Q: What does RPBE give for interstitial O at the 31° (-5 -3 4)/(-3 2 1) asymmetric grain boundary in θ-CuAl2 (site ranked 46 of 88 by stability with a machine-learned interatomic potential (1 = most stable), 0.91 solute atoms/nm²) (remark: not checked against measurements)?
A: The segregation energy from its most stable site in bulk CuAl2 (negative if bound) is 0.93 eV.